1. Sr$_2$MgAg$_3$Al$_4$ (P$\bar{4}$m2, No. 115): PBEsol lattice constant a 4.412 Å, lattice constant c 11.32 Å
2. Ga$_2$AlN$_2$P (P3m1, No. 156), $\mathrm{In_{Ga}}$ center (next to 4 N), site fraction 1/8: PBEsol lattice constant a 3.382 Å, lattice constant c 8.535 Å, mean distance from the doped site to its 4 nearest neighbours 2.168 Å, change in volume per atom 2.562 %
3. Mg3Sc3CuGe2 (P31m), Pb substituting for Ge, 1 in 6: r2SCAN lattice constant a 7.044 Å, lattice constant c 4.064 Å, mean distance from the doped site to its 9 nearest neighbours 2.943 Å, change in volume per atom 2.448 %
4. MnRh$_2$S$_4$ (I4$_1$/amd, No. 141): r2SCAN lattice constant a 7.079 Å, lattice constant c 10.01 Å
5. A15 Nb3Sn (Pm-3n), Cd substituting for Nb, 1 in 24: r2SCAN lattice constant a 5.312 Å, mean distance from the doped site to its 14 nearest neighbours 3.138 Å, change in volume per atom 0.423 %
6. chalcopyrite AgInS$_2$ (I$\bar{4}$2d, No. 122), vanadium-for-Ag substitution, V doping level: 25%: r2SCAN lattice constant a 5.949 Å, lattice constant c 11.11 Å, mean distance from the doped site to its 4 nearest neighbours 2.419 Å, change in volume per atom -0.168 %
7. ScRhCuAl (F-43m): r2SCAN lattice constant a 6.196 Å, density 6.657 g/cm³, mean distance to the nearest neighbour 2.683 Å, shortest distance between two atoms 2.683 Å
8. Si$_4$C (Imm2, No. 44), $\mathrm{Bi_{Si}}$ center (site 2 of 5), site fraction 1/40: r2SCAN lattice constant a 3.544 Å, lattice constant b 17.77 Å, lattice constant c 5.056 Å, mean distance from the doped site to its 2 nearest neighbours 2.275 Å, change in volume per atom 2.112 %
9. Cr2GaC (R3m): PBEsol lattice constant a 2.821 Å, lattice constant c 18.68 Å, density 7.189 g/cm³, mean distance to the nearest neighbour 2.109 Å, shortest distance between two atoms 1.942 Å; vs experimental value: Cr2GaC (P63/mmc): density 6.81 g/cm³ (theoretical density from lattice parameters)
10. In$_3$Se$_4$ (R$\bar{3}$m, No. 166), $\mathrm{Fe_{In}}$ center (3-fold site), site fraction 1/12: r²SCAN+D3(BJ) lattice constant a 3.979 Å, lattice constant c 37.98 Å, change in volume per atom -1.608 %
11. ordered Sn$_{0.4}$Ge$_{0.6}$Te (R3m, No. 160), $\mathrm{Bi_{Ge}}$ center (site 3 of 3), Bi doping level: 8.33%: r²SCAN+rVV10 lattice constant a 4.309 Å, lattice constant c 54.94 Å, mean distance from the doped site to its 3 nearest neighbours 3.049 Å, change in volume per atom 1.299 %
12. beta-MoGe$_2$, $\mathrm{Be_{Ge}}$ center, site fraction 1/18: r2SCAN lattice constant a 3.298 Å, lattice constant c 8.196 Å, mean distance from the doped site to its 10 nearest neighbours 2.669 Å, change in volume per atom -1.233 %
13. Hf$_3$GaC (Cmcm, No. 63), $\mathrm{Mn_{Hf}}$ center (14-fold site), Mn doping level: 5.56%: PBEsol lattice constant a 3.319 Å, lattice constant b 11.35 Å, lattice constant c 8.695 Å, mean distance from the doped site to its 2 nearest neighbours 2.120 Å, change in volume per atom -1.453 %
14. Zr2MoGe2 (P4/mbm), Ti substituting for Zr, 1 in 12: r2SCAN lattice constant a 6.812 Å, lattice constant c 3.812 Å, mean distance from the doped site to its 6 nearest neighbours 2.722 Å, change in volume per atom -0.973 %
15. orthorhombic KH$_2$PO$_4$, $\mathrm{Ge_{P}}$ center, site fraction 1/4: HSE06 lattice constant a 10.72 Å, lattice constant b 10.94 Å, lattice constant c 7.147 Å, mean distance from the doped site to its 4 nearest neighbours 1.752 Å, change in volume per atom 4.374 %
16. In5N3P2 (Cm), Pb substituting for In (site 3 of 5), 1 in 15: r2SCAN lattice constant a 6.553 Å, lattice constant b 3.784 Å, lattice constant c 15.87 Å, mean distance from the doped site to its 4 nearest neighbours 2.541 Å, change in volume per atom 1.160 %
17. Ba$_2$PdAg$_3$Ga$_4$ (P$\bar{4}$m2, No. 115): r2SCAN (remark: doubtful: the k-mesh, or the interpolation on it, may be too coarse) lattice constant a 4.574 Å, lattice constant c 11.01 Å
18. hexagonal InGaO$_3$, $\mathrm{Mo_{In}}$ center, site fraction 1/6: r2SCAN lattice constant a 3.327 Å, lattice constant c 12.03 Å, mean distance from the doped site to its 6 nearest neighbours 2.134 Å, change in volume per atom -0.491 %
19. W$_2$P$_3$ (C2/m, No. 12), $\mathrm{S_{P}}$ center (site 1 of 3), site fraction 1/18: r2SCAN lattice constant a 12.75 Å, lattice constant b 3.222 Å, lattice constant c 9.263 Å, mean distance from the doped site to its 4 nearest neighbours 2.417 Å, change in volume per atom 0.279 %
20. Bi$_3$Se$_3$O (P6$_3$/m, No. 176): r2SCAN lattice constant a 8.693 Å, lattice constant c 6.109 Å
21. CaIrPtSi$_2$ (Cmme, No. 67), $\mathrm{Ag_{Ir}}$ center, site fraction 1/6: r2SCAN lattice constant a 5.820 Å, lattice constant b 5.845 Å, lattice constant c 10.07 Å, mean distance from the doped site to its 4 nearest neighbours 2.546 Å, change in volume per atom 0.891 %
22. Ru$_2$AgNi$_3$ (Pm, No. 6): PBEsol lattice constant a 2.552 Å, lattice constant b 4.259 Å, lattice constant c 7.065 Å, density 10.69 g/cm³, mean distance to the nearest neighbour 2.507 Å, mean distance from Ni to its 12 nearest neighbours 2.595 Å
23. ZrSnS$_2$Se$_2$ (Cm, No. 8): r2SCAN lattice constant a 13.28 Å, lattice constant b 7.518 Å, lattice constant c 7.439 Å
24. K$_3$NaMo$_2$O$_8$ (P$\bar{3}$m1, No. 164): HSE06 lattice constant a 6.081 Å, lattice constant c 7.671 Å